Mg2Bi in I4/mmm, tetragonal
functional: HSE06
theoretical bandgap: 0.0 eV

C16H10I2O2 in C2/c, monoclinic
functional: HSE06
theoretical bandgap: 3.2 eV

Rb2NpSe3 in C2/m, monoclinic
functional: HSE06
theoretical bandgap: 2.2 eV

CoNiRhPt in I-4m2, tetragonal
functional: HSE06
theoretical bandgap: 0.0 eV

CsAcMo2O7 in P4/mmm, tetragonal
functional: HSE06
theoretical bandgap: 1.8 eV

NpO2Br in P21/m
functional: HSE06
theoretical bandgap: 2.4 eV

Rb2NaInP2 in Ibam, orthorhombic
functional: HSE06
theoretical bandgap: 1.8 eV

K2Th(AsO4)2 in P2_1/c, monoclinic
functional: HSE06
theoretical bandgap: 6.2 eV

Sr2Ni3F10 in C2/m
functional: HSE06
theoretical bandgap: 6.3 eV

CsGdBeTe3 in Cmcm, orthorhombic
functional: HSE06
theoretical bandgap: 2.0 eV

Sm5Pt2O12 in C2/m, monoclinic
functional: HSE06
remark: 4f levels left out
theoretical bandgap: 0.0 eV

CaTi2O4 in Cmcm
functional: GW (G0W0@HSE06)
theoretical bandgap: 2.5 eV

Cs3BAs2 in C2/c, monoclinic
functional: r2SCAN+rVV10
theoretical bandgap: 1.9 eV
experimental value: Cs3BAs2 (monoclinic): band gap 1.8 eV (single crystal)

In3GaSb4 in P-43m
functional: HSE06
theoretical bandgap: 0.4 eV

BiP in C2/m, monoclinic
functional: HSE06
theoretical bandgap: 0.0 eV

Ca3Mg2Au2P4 in P-3m1, trigonal
functional: HSE06
theoretical bandgap: 0.1 eV

CsTi3Si2O(PO4)6 in C2/c, monoclinic
functional: HSE06
theoretical bandgap: 1.5 eV

MnF2 in Pbcn
functional: HSE06
theoretical bandgap: 4.9 eV
experimental value: MnF2 (phase not stated): band gap 9.9 eV (polymorph uncertain)

CaY2 in Cmcm, orthorhombic
functional: r²SCAN
theoretical bandgap: 0.0 eV

CoV(PO4)2 in P2_1/m, monoclinic
functional: r2SCAN+U
theoretical bandgap: 1.0 eV

Mg8SnBi2 in C2/m, monoclinic
functional: r²SCAN
theoretical bandgap: 0.0 eV

Y2C2S in C2/c, monoclinic
functional: r²SCAN
theoretical bandgap: 0.0 eV

FrAcMnSe3 in Cmcm
functional: r2SCAN+rVV10
theoretical bandgap: 2.2 eV

NiPuCl6 in C2/m
functional: HSE06
theoretical bandgap: 2.5 eV